{"compound": "AlAuS2", "space_group": "P2/c", "method": "PBEsol", "remark": "doubtful", "average high-frequency dielectric constant": 9.451, "n∞ (orientational average)": 3.074}
{"compound": "MgMn5SSe5", "space_group": "Cm", "method": "HSE06", "remark": "not the ground state", "mass density [g/cm³]": 4.985, "average nearest-neighbor distance ⟨dNN⟩ [Å]": 2.683, "cell length a [Å]": 6.665, "cell length b [Å]": 11.55, "lattice constant c [Å]": 6.662, "conventional unit-cell parameter β [degrees]": 109.4}
{"compound": "PdSnZr", "space_group": "P63/mmc", "method": "WC", "remark": "doubtful: it includes the strain energy of another functional's geometry", "relative energy vs. the F-43m polymorph [meV atom⁻¹]": 103.3}
{"compound": "Ir7Ti", "space_group": "Fm-3m", "system": "-2% isotropic strain within the (001) plane", "method": "HISS+SOC", "D(E) averaged from about 0.2 eV below to about 0.2 eV above EF [states/eV per atom]": 0.593, "energy relative to the unstrained structure [meV atom⁻¹]": 25.09, "average in-plane normal stress (+ tensile, − compressive) [GPa]": -15.11}